First-principles data

## a 5-atom Ni cluster on bare cubic TaN(100), distorted, lowest form found, unreacted with the surface
DFT-PBEsol results
remark: the same calculation in r2SCAN+rVV10 missed its lab check; a soft, vacancy-free slab, unlike the real crystal
binding energy per atom against isolated adatoms (positive if bound): 0.62 eV
energy to detach one atom as an isolated adatom: 0.90 eV
energy per atom relative to the bulk metal: 0.87 eV
binding energy per atom against free atoms (positive if bound): 4.59 eV
energy to split into adsorbed clusters of 3 and 2 atoms: 0.79 eV

## the gas-phase dissociation GeH(vinyl) → GeH + C2H3
r²SCAN-D4//ωB97X-D3(BJ) results
remark: not checked against measurements
bond dissociation energy at 0 K: 2.98 eV

## low-density amorphous structure of InGaZnO₄ at 5.53 grams per cubic centimetre, Zn atom (bonded to 4 O at 1.91 to 2.09 Å), pristine structure from quench run 2
LAK on r²SCAN geometries results
remark: such values missed their lab check; a learned potential made the glass
quadrupole coupling C_Q of ⁶⁷Zn: 24.2 MHz

## decomposition of surface-bound CH₃CH(CH)NC(CH₃)NCH(CH₃)CH₃ to surface-bound CH₃CH(CH)NC(CH₃)NCH(CH₂)CH₃ and hydrogen adatom on Co(0001)
harmonic transition-state theory on rev-vdW-DF2 results
remark: this method missed its lab check on barriers
log10 of the forward rate constant in s⁻¹ (200 °C): 6.5
log10 of the forward rate constant in s⁻¹ (300 °C): 7.6
log10 of the forward rate constant in s⁻¹ (400 °C): 8.4
log10 of the backward rate constant in s⁻¹ (300 °C, per site at unit coverages): 6.5

## S-site-doped 2H-WS₂ (P63/mmc) with an atomic ratio P/(S + P) of 1.56% (5.7×10²⁰ cm⁻³), layered bulk, neutral dopants in a periodic supercell, undoped r2SCAN+rVV10 lattice parameters, without SOC
LAK on r²SCAN+rVV10 geometries results
remark: the same calculation in HSE06 missed its lab check
optical effective mass along c (undoped host with as many holes in rigid bands): 0.882 m_e
optical effective mass perpendicular to c (undoped host with as many holes in rigid bands): 0.690 m_e

## Al(CH3CH(CH2)CH3)2I adsorbed on Al/Sc-terminated Al3Sc(111)
detailed balance with unit sticking on r²SCAN+rVV10//rev-vdW-DF2 results
remark: the same calculation in rev-vdW-DF2 missed its lab check on binding energies; an adsorbate has partly split; some starts fell apart, so it may be short-lived
log10 of the desorption rate constant in s⁻¹ (200 °C): -3.2
log10 of the desorption rate constant in s⁻¹ (300 °C): 0.6
log10 of the desorption rate constant in s⁻¹ (400 °C): 3.3

## Ru(cyclo[CH2CHCHCHCHCH])(CO)3 adsorbed on Ru(0001) precovered with 10.1 O per nm², A = 1.59 nm²
rev-vdW-DF2 results
longest C-O bond length within the adsorbate: 1.17 Å

## B2 ruthenium aluminide [Pm3̄m]
r²SCAN + Boltzmann transport with electron-phonon scattering results
remark: this method missed its lab check on Hall coefficients for a constant mean free path
ordinary weak-field Hall coefficient at 295 K (negative if electron-like): 1.34 ×10⁻¹⁰ m³/C
phonon-limited Hall mobility at 295 K: 20 cm²/(V s)